We ran DFT-PBEsol on neutral Ni on the Cu site (NiCu) in orthorhombic Ni5CuGe2 (nickel copper germanide) in No. 55 (periodic cell with 32 atoms) and found that its density of states N(E) averaged over approximately E_F ± 0.4 eV is 0.496 states/eV per atom.
We ran DFT (r2SCAN) on neutral C in an interstitial position (C_i) in rhombohedral Cu2Ni3Ge2 (copper nickel germanide) in No. 166 (periodic cell with 28 atoms) and found that its density of states N(E) averaged over approximately E_F ± 0.4 eV is 0.413 states/eV per atom.
When a neutral P-on-As antisite in InB3P2As2 in Amm2 (72-atom cell) is calculated with DFT (r2SCAN), the density of states N(E) averaged over approximately E_F ± 0.4 eV is 0.036 states/eV per atom.
We ran MS0 on Sc5Sb3S in P63/mcm and found that its density of states N(E) averaged over approximately E_F ± 0.4 eV is 0.658 states/eV per atom.